DFT results

EuMo6Se8 (space group R-3), neutral Se vacancy (3-fold site), 30-atom cell / r2SCAN / electronic DOS in a window of about ±0.4 eV centered on the Fermi energy 0.649 states/eV per atom / spin polarisation of the electronic states near the Fermi level 35.30 % / total spin magnetic moment of the cell 13.85 μB / largest on-site spin moment 6.472 μB
CaMg2Rh (space group Pnma), neutral Rh vacancy defect, 32-atom cell / SCAN+rVV10 / electronic DOS in a window of about ±0.4 eV centered on the Fermi energy 0.488 states/eV per atom
Sc3IrO (space group Cmcm) / HSE06 / electronic DOS in a window of about ±0.4 eV centered on the Fermi energy 0.518 states/eV per atom
Heusler Co2MnGa (space group Fm-3m), Pt at the Ga position, 1 in 8 / r2SCAN / electronic DOS in a window of about ±0.4 eV centered on the Fermi energy 0.751 states/eV per atom / spin polarisation of the electronic states near the Fermi level -11.30 % / total spin magnetic moment of the cell 42.12 μB / largest on-site spin moment 3.202 μB